TlCu2InCl6 (R-3), at 1 GPa by SCAN0 => calculated band-gap energy 4.00 eV
monoclinic AsBi2PTi4 (P2/m) by PBEsol => θD^el 315.2 K
tetragonal CuPdZr (I4mm) by optPBE-vdW => electronic DOS in a window of about ±0.2 eV centered on the Fermi energy 0.531 states/eV per atom, average Fermi velocity 4.061 10⁵ m/s
tetragonal Ag3Bi4ZnZr4 (I4mm) by HSE06 => calculated band-gap energy 0.00 eV